Compound  Space group  Case  Theory  Result
cubic Pd-Al compound PdAl  P2_13  applied [110]–[001] shear of +0.75%  HSE12s  density of states within about 0.2 eV of the Fermi level 0.212 states/eV per atom; energy relative to the unstrained cell 0.207 meV/atom; shear stress 0.572 GPa
rhombohedral magnesium zinc selenide MgZnSe2  R3m  under an applied pressure of 3 GPa  PET-OMat-S (machine-learned potential)  volume 24.0 Å³ per atom
cubic yttrium gallium nitride Y3GaN  Pm-3m  -  WC  density of states within about 0.2 eV of the Fermi level 0.376 states/eV per atom
tetragonal Ta-Al compound TaAl  I4_1/amd  -  DFT-r2SCAN  resistivity times mean free path, ρλ (in the basal plane) 16.16 10⁻¹⁶ Ω m²; resistivity times mean free path, ρλ (along c) 6.997 10⁻¹⁶ Ω m²